The reaction O-[C4H12NSi]* + Mo(NtBu)2(NMe2)2 → O-Mo(NtBu)2(NMe2)* + [C4H12NSi]NMe2 (Mo(NtBu)2(NMe2)2 = bis(tert-butylimido)bis(dimethylamido)molybdenum) at a full inhibitor layer of bis(dimethylamino)dimethylsilane (bound by SiMe2(NMe2)2 + H* → SiC4H12N* + C2H7N; 2.1 per nm²), less one molecule per cell, on amorphous SiO2 with 4.1 OH per nm² (1.45 nm² cell) was studied in r2SCAN+rVV10 (remark: one patch of a glass that a learned potential made; the reference layer relaxed to a lower form; the slab has a lower form), where its d_TS(Si–N), reacting atoms equals 2.34 angstrom, its d_TS(Mo–O), reacting atoms equals 3.12 angstrom, its d_TS(Si–O), reacting atoms equals 1.74 angstrom and its d_TS(Mo–N), reacting atoms equals 2.14 angstrom.